Computed values

NiAl in Pm-3m, (401) surface plane, off-axis (100) (Al termination), non-reconstructed, step termination of lowest PBEsol energy at midpoint μ, min. coordination 8 at Al, aluminum deficiency of 0.5 atoms/period after accounting for bulk and terraces
functional: LDA on rescaled PBEsol geometries
remark: not checked against measurements
E_surf (chemical potentials midway between the pure elements' limits): 2.2 J m⁻²

Al(111) with its terrace covered by 0.9 F per nm², etch step *AlF2 + *F → AlF3(g) (the Al is an adatom, and takes F from the terrace), lateral cell area of 1.10 nm²
functional: r2SCAN+rVV10
remark: not checked against measurements
reaction energy including product desorption: 0.76 eV
E_rxn to the adsorbed product state: -0.83 eV
E_des(product): 1.58 eV

a free-standing (101) film of 8 cation layers cut from polar orthorhombic (Pca21) HfO2, polar axis c, with 1 × (O replaced by 2 F) on each face per 36 Å² cell
functional: LDA on r2SCAN+rVV10 geometries
remark: not checked against measurements
polymorph energy of the bulk from which the slab was cut, measured from the monoclinic (P21/c) bulk: 48.6 meV per cation

gaseous CH2FI, name: fluoroiodomethane
functional: ωB97M-V//ωB97X-D3(BJ)
VIE: 9.75 eV
adiabatic ionization energy (AIE): 9.65 eV